Calculated properties

- AsFe2Li2P (P4mm, no. 99), ferromagnetic: PBEsol (remark: doubtful: it includes the strain energy of another functional's geometry) formation energy from the elements -0.6 eV atom⁻¹
- Cd4STe3 (Pmm2, no. 25): LDA (remark: doubtful: it includes the strain energy of another functional's geometry) formation energy from the elements -0.4 eV atom⁻¹
- barium ruthenium tantalum oxide (Ba2RuTaO6) (P4/mmm, no. 123): MS2 (remark: doubtful: it includes the strain energy of another functional's geometry) formation energy from the elements -2.7 eV atom⁻¹
- α-C2SiTi3: PBE formation energy from the elements -0.9 eV atom⁻¹
- Ge2MgO7Sn (C2, no. 5): vdW-DF-C09 formation energy from the elements -1.9 eV atom⁻¹
- copper scandium oxide (CuScO2) (P4/mmm, no. 123): PBEsol formation energy from the elements -1.9 eV atom⁻¹
- titanium tantalum carbide (TiTaC2) (Fd-3m, no. 227): PBEsol formation energy from the elements -0.8 eV atom⁻¹
- AsGa2P (F-43m, no. 216): PBE formation energy from the elements -0.4 eV atom⁻¹